With DD-r2SCAN, we obtain for C on Al's site next to Si on Al's site in α-Al2O3 (space group R-3c) (in its lowest form at each charge) (remark: not checked against measurements) a relaxation volume at charge +2, Fermi level at the top of the valence band of -1.6 Å3, a relaxation volume for q = +2, EF at the CBM of 14.5 Å3, a strain derivative of the defect formation energy, dE_f/dε, for biaxial tension in the (001) plane, q = +2, EF at the VBM of 355 meV/% and a first derivative of the defect formation energy with respect to tensile strain, [100] uniaxial stress, q = +2, Fermi level pinned at the top of the valence band of 125 meV/%. Calculations on gaseous As(SMe)3 (name: tris(methanethiolato)arsine) with binary-encounter-Bethe (BEB) theory on G0W0 levels//ωB97X-D3(BJ) (remark: not checked against measurements) yield an electron energy at the ionization cross section maximum of 62 eV. With LDA, we obtain for Mg-doped AlN in the planar-constrained layered hexagonal phase (12.5% cation substitution, compensating vacancies at 4.17% of N sites) (cell and ions relaxed to zero stress, single Al42Mg6N46 SQS cell) (remark: not checked against measurements) a total energy difference with respect to the wurtzite phase of 101.2 meV per formula unit. With r2SCAN+rVV10, we obtain for the band of the umbrella of CH3 bonded to C (one mode per cell) at the reacting site after the step O-H* + Hf(MeCp)2Me(OMe) → O-Hf(MeCp)Me(OMe)* + MeCpH on α-cristobalite SiO2(101) with 4.9 single silanols per nm² (1.6 nm² cell) (remark: such values missed their lab check in r2SCAN+rVV10; the product may have lower forms) a harmonic frequency ω of 1399 cm⁻¹. With r2SCAN on HSE06 geometries, we obtain for C on Si's site next to O on C's site in 3C-SiC (space group F-43m) (3C polytype, charge +1, spin 1/2, about C3v symmetry, nucleus: C with 4 Si at 1.88 to 1.89 Å, 4.4 Å from the atom with the most spin, mean of 3 alike) (remark: in a test radical the isotropic part was over 25% off the all-electron value) an isotropic HFCC for ¹³C of 24.2 MHz and an axial component b of the carbon-13 hyperfine tensor (A∥ = a + 2b) of 0.98 MHz. Calculations on the reaction MoH2Cp2* → MoHCp2* + H* on Mo(111) with RPBE//rev-vdW-DF2 (remark: it probably has a faster way to split) yield a transition-state energy referenced to the vapour-phase reactant of -2.77 eV. With DD-r2SCAN, we obtain for the C–Te complex (C_Si–Te_Si) in Si-I (total magnetic moment 1 μB for q = +1 and 0 μB for q = 0) (remark: from an extrapolated curve; such barriers missed their lab check, and real ones can be far lower) a ΔEb for electron capture, q = +1 (classical, from potential energy curves along the configuration coordinate) of 0.80 eV and a classical thermal barrier for hole capture from the 1D configuration-coordinate model, starting charge state 0 of 0.48 eV. With r2SCAN+rVV10, we obtain for Tb-doped tetragonal (P42/nmc) Hf0.5Zr0.5O2 with Tb on 18.8% of cation sites and compensating vacancies on 4.69% of O sites (cell and ions relaxed to zero stress, single Hf13Zr13Tb6O61 SQS cell) (remark: the tetragonal cell is distorted, and is tetragonal only on average; nearer to cubic than to tetragonal) an effective coordination of Tb atoms of 7.3, an average bond length lav of Tb of 2.343 Å, an effective coordination of Hf atoms of 6.8, an average bond length lav of Hf of 2.136 Å, an effective coordination of Zr atoms of 6.8 and an average bond length lav of Zr of 2.156 Å. With harmonic transition-state theory on rev-vdW-DF2, we obtain for the reaction IrCl(CO)3* → Ir(CO)3* + Cl* on Si-terminated IrSi(011) (axes b < a < c) precovered with 7.6 CH3 per nm² (slab cell with a surface area of 1.57 nm²) (remark: this method missed its lab check on clean surfaces' barriers; the saddle has no imaginary mode on a rigid slab; the surface itself rearranges; the layer rearranges into a higher form than its reference, and a lower one may exist; may be too fast, as any rise to the separated fragments isn't counted) a log10 of the reactive uptake coefficient at 300 °C, excluding site blocking by the layer of -12.2. Calculations on a Ga atom (in C4H10Ga; bonded to 2 C, and to 2 O of the surface) of reacted GaEt3 (split into C4H10Ga (on O) and C2H5CuO (with CuO from the slab, with no bond to the surface)) on bare Cu2O(111) surface (surface coverage 0.81 nm⁻²) with r2SCAN ΔSCF on r2SCAN+rVV10 geometries (remark: not checked against measurements; another termination may be more stable; the surface is metastable, as it has a lower form; includes a rearrangement of the slab; other products may be lower) yield a Ga 2p3/2 core-level binding-energy shift relative to Ga bonded to 3 C in gaseous GaEt3 of -0.86 eV, an initial-state part of the Ga 2p3/2 shift (relative to Ga bonded to 3 C in gaseous GaEt3) of 0.49 eV and a final-state (screening) part of the Ga 2p3/2 shift (relative to Ga bonded to 3 C in gaseous GaEt3) of -1.35 eV. With rev-vdW-DF2, we obtain for the band of the antisymmetric C-H stretch of CH3 bonded to Si (6 modes per cell) at the reacting site after the step SiMe3(NMe2) → SiMe3* + NMe2* on bare Cu(111) (0.9 nm² cell) (remark: the product may have lower forms) a bond length averaged over the stretching bonds of 1.103 Å. With r²SCAN, we obtain for an O atom (bonded to 2 In and 2 Ga; to 1 In and 2 Ga without the defect; 3.36 Å from the defect) at an O vacancy (charge +2; the missing O was bonded to 2 In and 1 Ga; nearest metals In at 2.1 Å, In at 2.7 Å, Ga at 3.0 Å, Ga at 3.0 Å and Ga at 3.2 Å) in amorphous In-Ga oxide (In:Ga = 1:1) (remark: not checked against measurements; a learned potential made the glass; includes a lasting rearrangement of the glass; without the cell's charged background, about 0.2 eV higher per unit of positive charge; with the core hole its sign may differ) an initial-state contribution to the O 1s binding energy shift from the average over O atoms in the defect-free film of 0.26 eV and an O 1s binding energy shift in the initial-state approximation, relative to the same atom without the defect of 0.49 eV. Calculations on the reaction dmap* → CH3N(CH2)CH2CH(CH3)O* + H* on Al/Cu-terminated θ-CuAl2(101) (dmap: 1-dimethylamino-2-propoxide) with harmonic transition-state theory on optB88-vdW//rev-vdW-DF2 (remark: the same calculation in rev-vdW-DF2 missed its lab check on barriers; the surface itself rearranges) yield a log10 of the reverse rate constant in s⁻¹ at 300 °C, per site at unit coverages of 2.2. Calculations on a C atom (in C2H6N; bonded to 3 H and N; one of 4 alike) of the adsorbed product of the step Hf(NMe2)3* → Hf(NMe2)2* + NMe2* (earlier: Hf(NMe2)4 dissociates at its bond to NMe2) on bare, unpassivated (101) surface of the anatase polymorph of TiO2 (surface coverage 0.86 nm⁻²) with PBEsol ΔSCF on r2SCAN+rVV10 geometries (remark: not checked against measurements; the product may have lower forms) yield a carbon 1s core-electron binding-energy shift relative to C bonded to 3 H and N in gaseous Hf(NMe2)4, averaged over 8 such atoms of -0.36 eV. With r2SCAN+rVV10, we obtain for polar orthorhombic (Pca21) ZrO2 with Nd on 6.25% of the cation sites and compensating vacancies on 1.56% of the O sites ((111)-oriented film at -2% epitaxial strain, biaxial, one Zr30Nd2O63 special quasirandom structure, uniform switching through the t-phase) (remark: not checked against measurements) a transition-state energy for polarization switching, relative to the initial polar state of 40.5 meV per formula unit, an energy of the polarization-reversed state with respect to the starting state, for a fixed dopant arrangement of 35.8 meV per formula unit, a spontaneous polarization Ps (half the switched charge along c) of 46.7 μC/cm2 and an out-of-plane Ps of 27.9 μC/cm2. With r²SCAN, we obtain for an O atom (bonded to 4 Zn; 3.46 Å from the defect) at interstitial H (charge -1; as H on metal; nearest metals Zn at 1.6 Å, In at 1.9 Å, Zn at 2.4 Å, Zn at 3.1 Å and Zn at 3.4 Å) in amorphous ternary oxide containing indium and zinc in a mole ratio of 1 to 3 (remark: not checked against measurements; a learned potential made the glass; usually not the lowest form at this charge; without the cell's charged background, about 0.2 eV higher per unit of positive charge; with the core hole its sign may differ) an initial-state contribution to the O 1s binding energy shift from the average over O atoms in the defect-free film of 0.15 eV and an O 1s binding energy shift in the initial-state approximation, relative to the same atom without the defect of 0.16 eV.